Simulation summary

| Crystal | Space group | Case | Functional | Remark | net spin moment [μB per atom] | measured |
|---|---|---|---|---|---|---|
| AgCoMnO4 | Pnma, orthorhombic | - | PBE+U | - | 0.14 | - |
| CoAl | P-6m2 | - | DFT-PBEsol | - | 0.29 | - |
| TlVO3 | Pbcm, orthorhombic | - | PBE+U | - | 0.00 | - |
| CoPt | Pm-3m | on the lattice of CoTi | DFT-PBE | - | 1.14 | unstrained CoPt (tetragonal, P4/mmm): saturation moment per atom = 1.18 μB |
| Ruddlesden–Popper K2NiF4 | - | - | revPBE+U | - | 0.00 | - |
| NaLiMn4S8 | F-43m, cubic | - | DFT-PBE | - | 0.71 | - |
| Ru2PtCoAl | I4mm, tetragonal | - | DFT-PBE | doubtful: it relaxed to a cell whose proportions differ from the given one's by over 8% | 0.41 | - |
| CrTaNbC3 | Amm2, orthorhombic | collinear AFM, moments changing sign from one (100) plane to the next | RPBE | - | 0.00 | - |
| KScRu2O6 | Amm2, orthorhombic | - | DFT-PBEsol | - | 0.15 | - |
| Cd2MnSeTe2 | Imm2, orthorhombic | - | DFT-PBEsol | - | 0.83 | - |
| CaMnF4 | I4/mcm | +2.4% biaxial strain in the (001) plane, other dimensions held | PBEsol+U | - | 0.83 | - |
| BaCo9P5 | P63/mmc, hexagonal | - | DFT-PBE | - | 0.00 | - |
| La2VMnS6 | Fm-3m, cubic | - | DFT (LDA) | not the ground state | 0.52 | - |
| CrFeTeO6 | P42nm, tetragonal | - | PBE+U | - | 0.22 | - |
| CoAgAl2 | P4/mmm, tetragonal | - | DFT-PBE | - | 0.12 | - |
| NaCdCoF6 | P321, trigonal | - | DFT-r2SCAN | - | 0.15 | - |
| Mn4InAlB4 | Cmmm, orthorhombic | +0.75% shear deformation between [001] and [100] | DFT-PBEsol | - | 0.10 | - |
| PbFe2HfO6 | R32, rhombohedral | - | DFT-PBEsol | - | 0.60 | - |
| Fe2PtPd | Cmmm, orthorhombic | at p = 4 GPa | DFT-PBEsol | - | 1.60 | - |
| TiV2NbO8 | Pmmm | +1.6% uniaxial strain along [100], other dimensions held | DFT (LDA) | - | 0.23 | - |
| CrSbS3 | - | sheet, -2.4% biaxial strain in its plane | DFT (LDA) | - | 0.57 | - |
| cubic V4GeS8 | - | - | RPBE | - | 0.30 | - |
| CrSnTe3 | R-3 | - | DFT (LDA) | - | 0.60 | - |
| Al2Mo | Fm-3m, cubic | lattice parameters set to Al2Cu values | DFT-PBE | doubtful | 0.12 | - |